We ran r²SCAN on the complex formed by oxygen replacing selenium and a missing tungsten atom in 2H-tungsten(IV) selenide (2H polytype, at the measured lattice, charge -2, C1 but nearly Cs symmetry, atom: the defect's O, with 2 W as neighbours) (remark: the ground state's spin is unsure) and found that its W–O–W bond angle is 99 °.